Simulation summary

C3H4BN2Cl3 (space group P-1), C vacancy, site 2i at 0.3 0.74 0.8
functional: DFT-HSE06
transition level above valence band (0/-1): 3.65 eV
transition level below conduction band (0/-1): 2.04 eV
transition level above valence band (-1/-2): 5.47 eV
transition level below conduction band (-1/-2): 0.22 eV

monoclinic PrKSiS4(10-4) surface (space group No. 4), terminated by K (out of K2Pr2Si2) over S, a half layer of K2Pr2Si2, 2 S, S, S, S, 2 S, KPr2Si2 (out of K2Pr2Si2) and 2 S, from the bulk band edges
functional: DFT-HSE06
remark: 4f levels left out
ionization potential: 4.66 eV

V2IrB2 (space group Pnnm), dilute N solute on B's site
functional: DFT-r2SCAN
heat of solution at saturation: 3.25 eV
change of volume: 1.2 Å³ per solute atom

CaGeO3 wollastonite (space group P-1), (01-1) surface, ending in O over 2 O, from the bulk band edges
functional: DFT-r2SCAN
electron affinity: 3.15 eV

monoclinic C7H6Cl2N4 (space group No. 14), hole trapped by its own lattice distortion
functional: r2SCAN+rVV10
trapping energy: 0.15 eV
level above valence band: 0.39 eV
distortion energy: 0.24 eV

MgHg3Te4 (space group P-43m), (100) surface, ending in half a plane of Hg over 2 Te, from the bulk band edges
functional: r2SCAN+rVV10
ionization potential: 5.21 eV

cubic antiperovskite Ca3SiO(110) surface, terminated by a half layer of Ca over CaSiO
functional: DFT-r2SCAN
remark: The ionisation energy lies outside the usual range, so it may be wrong
surface energy: 0.85 J/m2

monoclinic AgSO3F (space group No. 4), Ag vacancy (V_Ag), site 2a at 0.21 0 0.19
functional: DFT-HSE06
remark: further charges may be stable
transition level above valence band (0/-1): 0.60 eV
transition level below conduction band (0/-1): 3.80 eV

monoclinic Ni3SnP4O16 (space group No. 6)
functional: r2SCAN+U
magnetic moment: 0.17 μB/atom

K2PdSe2 (space group Immm), (010) surface, ending in Se over K2Pd
functional: r2SCAN+rVV10
outer atoms move out from slab middle (Se): -0.13 Å

tetragonal Ga2SiTe (space group No. 122), neutral Si vacancy (V_Si), Si-rich
functional: r2SCAN+rVV10
formation energy: 2.21 eV

monoclinic Al2K3As3 (space group No. 11), Al-site Mg (Mg_Al), in the growth that favours it most
functional: r2SCAN+rVV10 with HSE06 band edges
remark: further charges may be stable
formation energy with Fermi level in mid gap: 0.05 eV